Calculated properties

crystal & symmetry & experimental value & method & result \\
\hline
TaPd7 & #139 & - & r²SCAN & magnetic moment per atom 0.00 μB per atom \\
FeSn2 & #140 & - & r²SCAN & specific surface energy of the easiest face in its most favourable termination 0.76 J/m²; electron work function for the energetically most favorable surface orientation and termination 4.28 eV \\
Hf3Se(010) surface & #63 & - & r²SCAN+rVV10 & vacuum work function 3.95 eV \\
ThSiTe & #139 & ThSiTe (tetragonal, P4/nmm): density 7.97 g/cm³ (powder, directly measured) & r²SCAN+rVV10 & D_calc 8.08 g/cm^3; decomposition energy (negative if stable) 30 meV/atom; E_coh per atom 5.58 eV/atom; electronic DOS g(E_F) 0.20 per eV per atom \\